formula; symmetry; theory; magnetization M [μ_B/atom]
HfTiCoNi; F-43m; r²SCAN; 0.01
Ti₅Co₄In; P4/mmm, tetragonal; r²SCAN; 0.41